Computed values

compound  system  method  remark  result
indium gallium oxide (amorphous, 3 In per 1 Ga)  Ga atom (bonded to 5 O; 3.79 Å from the defect) at an O vacancy (charge +2; the missing O was bonded to 2 In and 1 Ga; nearest metals In at 2.1 Å, Ga at 2.4 Å, In at 2.8 Å, In at 3.1 Å and In at 3.5 Å)  HSE06 on r²SCAN geometries  such values missed their lab check; a learned potential made the glass; includes a lasting rearrangement of the glass  C_Q (e²qQ/h) of ⁷¹Ga 13.7 MHz
SnCl4 adsorbed on bare NiAl(110)  coverage 1.08 per nm², intact  r²SCAN+rVV10  this method missed its lab check; partly dissociated, with a bond stretched by over 18%; at best metastable, as a reacted form is lower in r2SCAN+rVV10  adsorption energy (negative if bound) -3.16 eV